Calculated properties

Crystal, Space group, Method, Bulk modulus B0 [GPa]
Mg₃AuCu₂ intermetallic, "P3̄m1, trigonal", PET-OMat-S (machine-learned potential), 70
AsAuSe₄, "P1̄, triclinic", rVV10, 20
ScHfN₂ (scandium hafnium nitride), "R3̄m, rhombohedral", PET-MAD-S 1.6 (machine-learned potential), 221
SrPbSn2O6, R3, MACE-MPA-0 (machine-learned potential), 92
AlB2-type NbB2, P6/mmm, LDA, 314
In2Ga2SbAs3, R3m, GGA-PBEsol, 57
HfCuGaAl intermetallic, "Pmmm, orthorhombic", PET-OMAD-S (machine-learned potential), 113
Cr₂FeIr₉ intermetallic, "P3̄m1, trigonal", MACE-MPA-0 (machine-learned potential), 343
CdZrAg intermetallic, "P6₃/mmc, hexagonal", PET-MAD-S 1.6 (machine-learned potential), 92
NbPdZn2, P4/mmm, HSE06, 148
Ba₂MgO₆Se, "Fm3̄m, cubic", GGA-PBEsol, 128
Hf2MoPd, Fm-3m, GGA-PBEsol, 177
TiCuAl₄ intermetallic, "Cmmm, orthorhombic", SevenNet-l3i5 (machine-learned potential), 85
Mg6PbO8, Fm-3m, GGA-PBEsol, 124
NbTa2, Fd-3m, SevenNet-0 (machine-learned potential), 162
TiSiC2, Pmn21, PET-MAD-S 1.6 (machine-learned potential), 177
SrZnGa intermetallic, "P6₃/mmc, hexagonal", PET-OMat-S (machine-learned potential), 35
KMgTlF4, I4mm, SevenNet-l3i5 (machine-learned potential), 38
Sc₂BiAs (scandium bismuth arsenide), "R3̄m, rhombohedral", PET-OMAD-S (machine-learned potential), 74
IrPTe, "P2₁3, cubic", PET-OMAD-S (machine-learned potential), 160
ordered Mg₀.₅Zn₀.₅Zr₂, "P4/mmm, tetragonal", GGA-PBEsol, 63
Ta2WMoAs4, Amm2, PET-OMat-S (machine-learned potential), 178
TaZnAl₂ intermetallic, "I4̄m2, tetragonal", HISS, 140
Ga₂In₃P₄Sb, "R3m, rhombohedral", GGA-PBEsol, 64